DFT results

N on O's site in monoclinic HfO2 (space group P21/c) (on the O site with 3 Hf neighbours at a mean 2.08 Å, net spin 0 μB at charge +3 and 1 μB at charge +2, in a metastable form at charge +3) was studied in DD-r2SCAN (remark: one charge is never the lowest (negative U); a lower electronic state was found; the host also self-traps holes; such values missed their lab check), where its vertical optical transition energy for hole ionization at q = +3 equals 2.21 eV.
the gas-phase formation of SiHCl$_{2}$N(CH$_{3}$)$_{2}$ and SiH$_{4}$ from SiH$_{2}$Cl$_{2}$ and SiH$_{3}$N(CH$_{3}$)$_{2}$ via ligand exchange was studied in transition-state theory with Eckart tunneling on r2SCAN-D4//ωB97X-D3(BJ) (remark: not checked against measurements; part of the path wasn't followed, so the barrier may be higher), where its log₁₀ of the rate coefficient in cm³ molecule⁻¹ s⁻¹ at 100 °C in the high-pressure limit equals -25.2, its log₁₀ of the rate coefficient in cm³ molecule⁻¹ s⁻¹ at 200 °C in the high-pressure limit equals -23.2, its log₁₀ of the rate coefficient in cm³ molecule⁻¹ s⁻¹ at 300 °C in the high-pressure limit equals -21.9 and its log₁₀ of the rate coefficient in cm³ molecule⁻¹ s⁻¹ at 400 °C in the high-pressure limit equals -20.9.
Within DD-r2SCAN, a N interstitial (N$_\text{i}$) in InGaZnO$_{4}$ (space group No. 10) (ordered cation arrangement, net magnetization 2 μB (q = +1), 1 μB (q = 0), local-minimum rather than ground-state structure for q = +1) (remark: one charge is never the lowest (negative U)) is found to have a ΔQ (+1/0) of 3.32 amu^½ Å and a peak atomic displacement for the +1/0 charge-state pair of 0.18 Å.
the reaction CH3I* → CH3* + I* on Co(0001) was studied in harmonic transition-state theory on r2SCAN+rVV10//rev-vdW-DF2 (remark: the same calculation in rev-vdW-DF2 missed its lab check on barriers), where its log10(k$_{f}$/s⁻¹) at 200 °C equals 12.0, its log10(k$_{f}$/s⁻¹) at 300 °C equals 12.3, its log10(k$_{f}$/s⁻¹) at 400 °C equals 12.6, its log10 of the reverse rate constant in s⁻¹ at 300 °C, per site at unit coverages equals -3.2 and its log₁₀ of the surface reaction probability per collision from the gas phase at 300 °C equals 0.0.
Within scalar-relativistic Hartree-Fock, a neutral Al atom interacting with a neutral Si atom in vacuum (energies in the center-of-mass system, collision at zero impact parameter, lowest state found) (remark: not checked against measurements) is found to have a distance of closest approach at 1000 eV of 0.3793 Å and a distance of closest approach at 3000 eV of 0.2324 Å.
As in place of one Nb atom 0.7 Å below the Si-terminated NbSi2(10-12) surface (As relaxes off the site) was studied in rev-vdW-DF2, where its height of the arsenic atom over the uppermost atoms of the pristine surface equals 0.89 Å, its As displacement from the ideal lattice site equals 2.17 Å, its closest arsenic–silicon contact distance equals 2.42 Å, its closest arsenic–niobium contact distance equals 2.80 Å, its net charge on arsenic (Bader partitioning) equals -0.40 e and its maximum displacement of the host atoms equals 0.83 Å.
Within harmonic transition-state theory on rev-vdW-DF2, the reaction Rh(acac)(cod)* → Rh(cyclo[CH2CH2CHCHCH2CHCHCH])(acac)* + H* on Rh(111) precovered with 1.3 acac per nm² (1.57 nm² cell, acac: acetylacetonate, cod: 1,5-cyclooctadiene) (remark: this method missed its lab check on clean surfaces' barriers; may be too fast, as any rise to the separated fragments isn't counted) is found to have a log10(k$_{f}$/s⁻¹) at 200 °C of 6.0, a log10(k$_{f}$/s⁻¹) at 300 °C of 7.2 and a log10(k$_{f}$/s⁻¹) at 400 °C of 8.0.
The step along [1-10] on the (110) surface of RuAl (space group Pm-3m) (unreconstructed, one layer high, from the vicinal (5 5 -1) surface with terraces 14.9 Å wide, second lowest-energy edge termination in PBEsol at midway chemical potentials, whose least coordinated atom is Ru with 7 neighbours, with 0.5 fewer Al atoms per period than the crystal and its terraces would have, mean over the Al atoms with 10 neighbours within 3.09 Å) was studied in PBEsol, where its outward relaxation perpendicular to the vicinal surface relative to the bulk-terminated position equals -0.02 Å and its mean bond-length relaxation (d − d$_{bulk}$)/d$_{bulk}$ equals -0.5 %.
the gas-phase dissociative ionization e⁻ + Ni(NMe2) → Ni⁺ + NMe2 + 2 e⁻ was studied in PBE0-D3(BJ)//ωB97X-D3(BJ) (remark: not checked against measurements; the double hybrid and the other functionals disagree), where its thermodynamic threshold energy at 0 K equals 9.91 eV.
SiBr* dissociation to Br* and Si* on the Mo(321) surface was studied in optB88-vdW//rev-vdW-DF2 (remark: not checked against measurements), where its reaction energy E$_{rxn}$, non-interacting separate adsorbates equals -2.13 eV.
Within transition-state theory on rev-vdW-DF2//r2SCAN+rVV10, the reaction HfCp(NMe2)3 → Hf(C5H5)(NMe2)2* + NMe2* (HfCp(NMe2)3 = (cyclopentadienyl)tris(dimethylamido)hafnium) at a full inhibitor layer of hexanethiol (bound by HexSH → C6H13S* + ½ H2; 5.7 per nm²) on bare Ru(0001) (1.57 nm² cell, gas at 10 Pa) (remark: not checked against measurements; a structure isn't fully relaxed; a surface atom is drawn up, over an unknown barrier; from a constrained structure, not a true saddle; the final products' energy is unknown; the inhibitors move aside, over an unknown barrier; with estimated vibrations) is found to have a log₁₀ of the net reaction rate per surface site (s⁻¹) at 150 °C, side reactions ignored of -86.4, a log₁₀ of the net reaction rate per surface site (s⁻¹) at 250 °C, side reactions ignored of -71.2 and a log₁₀ of the net reaction rate per surface site (s⁻¹) at 350 °C, side reactions ignored of -60.9.
Within r2SCAN+rVV10, the reaction Si-N + HF → Si-F + H-N of one molecule with one Si-N bond in Si$_{4}$O$_{5}$N$_{2}$ in non-crystalline form (at one 1.84 Å Si–N bond selected for a low-energy product, attacked Si coordinated by 3 O and 1 N, leaving N by 3 Si at 110° and 142° to that bond) (remark: this method missed its lab check on reaction energies; a learned potential made the glass) is found to have a ΔG$_{rxn}$ (25 °C, each gas at 1 bar) of -2.33 eV, a ΔG$_{rxn}$ (400 °C, each gas at 1 bar) of -1.74 eV and a ΔG$_{rxn}$ (900 °C, each gas at 1 bar) of -0.98 eV.
Within r2SCAN+rVV10, a free-standing (100) slab of tetragonal (P42/nmc) ZrO$_{2}$ with 8 cation layers (indexed with a = 3.6 Å, b = 3.6 Å, c = 5.2 Å, coverage of 3 NH$_{3}$ per 37 Å² on each surface) (remark: the same calculation in HSE06 missed its lab check; some molecules are loosely bound and turn easily; sensitive to the arrangement of H; the k-mesh can miss a band edge) is found to have a bulk-referenced ionization potential (average of the two surfaces) of 5.57 eV.
a neutral F atom interacting with a neutral Al atom in vacuum (lowest electronic state obtained, classical binary collision, repulsive part of the potential only, energy in the centre-of-mass frame) was studied in scalar-relativistic PBE0 (remark: not checked against measurements), where its σ$_{MT}$(E = 100 eV) equals 2.11 Å², its σ$_{MT}$(E = 300 eV) equals 1.10 Å², its σ$_{MT}$(E = 1000 eV) equals 0.454 Å² and its σ$_{MT}$(E = 3000 eV) equals 0.180 Å².
Within r2SCAN+rVV10, wurtzite AlN with Sc on 50% of the cation sites ((0001) film at -2% biaxial strain, one quasi-random Al24Sc24N48 cell) (remark: not checked against measurements) is found to have a longitudinal sound velocity v$_{33}$^D of 8.07 km/s.
Within PBEsol, polar orthorhombic (Pca21) ZrO2 with Ge on 3.12% of the cation sites and uncompensated vacancies on 1.56% of the O sites (stress-free, one quasi-random Zr31GeO63 cell, single domain, axis 1 the long one and 3 along the polarization as counted from fluorite) (remark: not checked against measurements) is found to have an elastic stiffness C$_{44}$ of 78 GPa, an elastic stiffness C$_{55}$ of 78 GPa and an elastic stiffness C$_{66}$ of 108 GPa.
defect complex of an oxygen vacancy and an added sulfur atom near the a-Al$_{2}$O$_{3}$/a-InGa$_{3}$Zn$_{2}$O$_{8}$ heterointerface (a-Al$_{2}$O$_{3}$ side of interface 1, d = 0.7 Å) was studied in HSE06 (remark: one site in one model), where its net spin moment, q = +1 equals 1 Bohr magnetons, its distance from the S atom to its nearest bonded neighbor, Al, in the +1 charge state equals 2.306 Å, its intrinsic atomic orbital charge, S atom, q = +1 equals -0.08 e and its peak single-atom spin from Hirshfeld population analysis, on S, in the +1 charge state equals 0.56 Bohr magnetons.
Sc replacing In (Sc$_\text{In}$) in bixbyite In$_{2}$O$_{3}$ (q = +1, S = 1/2, 6-fold coordinated In site with a mean O–In distance of 2.19 Å, approximate C1 symmetry) was studied in HSE06, where its sum of In atomic spin populations equals -0.03 electrons, its sum of O atomic spin populations equals 1.04 electrons and its sum of Sc atomic spin populations equals -0.01 electrons.
LiAg$_{2}$Ge (space group No. 225) ((111)-oriented single crystal, current in the (111) plane at 90° to [10$\bar{1}$], completely diffuse boundary scattering at the surfaces) was studied in r2SCAN + a Boltzmann size-effect model (remark: not checked against measurements; its bulk resistivity comes from a calculation that missed its lab check; the phonons aren't converged), where its 295 K resistivity of a 5 nm-thick film equals 25.1 μΩ cm, its 295 K resistivity of a 10 nm-thick film equals 19.0 μΩ cm and its 295 K resistivity of a 20 nm-thick film equals 16.0 μΩ cm.
Within PBEsol, B and Y co-doped wurtzite AlN (16.7% and 16.7% of cation sites, respectively) (0 GPa, Al$_{32}$B$_{8}$Y$_{8}$N$_{48}$ quasirandom supercell, single configuration) (remark: the same calculation in HSE06 missed its lab check) is found to have a theoretical E$_{g}$ (counting any defect levels) of 2.3 eV.
Within transition-state theory on RPBE//r2SCAN+rVV10, the reaction SiHCl3(g) → SiHCl2* + Cl* (dissociative adsorption) at the two atoms of one dimer (bare Si and bare Si) on otherwise H-covered Si0.25Ge0.75(001)-2×1 (2.51 nm² cell) (remark: r2SCAN+rVV10 missed its lab check on barriers; one random arrangement of the alloy) is found to have a common logarithm of the barrier-crossing frequency per free site, in s⁻¹, from the gas at 1 Torr and 300 °C of -3.6, a common logarithm of the barrier-crossing frequency per free site, in s⁻¹, from the gas at 1 Torr and 400 °C of -2.9 and a common logarithm of the barrier-crossing frequency per free site, in s⁻¹, from the gas at 1 Torr and 500 °C of -2.3.
Within r2SCAN + harmonic transition-state theory, a regular O atom near the interface of amorphous Al2O3 on amorphous InGaZn4O7 (1.3 Å into the amorphous Al2O3 from interface 2, total charge +1, reaction: O-H → H on another O, sought towards the channel's middle) (remark: one path at one site in one model; the products have a lower arrangement; only H's modes are counted; no tunnelling; not checked against measurements) is found to have a reverse H/D kinetic isotope effect at 125 °C of 3.6 and a reverse H/D kinetic isotope effect at 400 °C of 2.3.
the dissociation step *CCHCH(C)O → *CCHO + *CHC on the (211) facet of Ir was studied in rev-vdW-DF2 (remark: this method missed its lab check), where its activation energy from the adsorbed reactant equals 0.63 eV.
Within PBEsol on r2SCAN+rVV10 geometries, a free-standing (001) film of 12 cation layers cut from monoclinic (P21/c) Hf0.5Zr0.5O2 (Hf and Zr in alternate planes, bare) (remark: not checked against measurements) is found to have a surface energy (mean of both faces) of 1.6 J/m^2, a relative energy with the bulk monoclinic (P21/c) phase set to zero of 224.7 meV per cation, an energy of the parent bulk crystal relative to the bulk monoclinic (P21/c) phase of 0.1 meV per cation and an absolute vacuum-level difference between the two surfaces of 0.27 eV.